DFT results

| Compound | Space group | Case | Theory | Remark | E$_f$ [eV] |
|---|---|---|---|---|---|
| SeTeW | P6$_3$mc | neutral Cu interstitial defect (Cu$_\text{i}$), 24-atom cell, from the pure elements | DFT-r2SCAN | doubtful: it includes the strain energy of another functional's geometry | 1.82 |
| In2GaAl3N6 | P3m1 | neutral H interstitial, 36-atom cell, from the pure elements | DFT-PBE | - | 1.51 |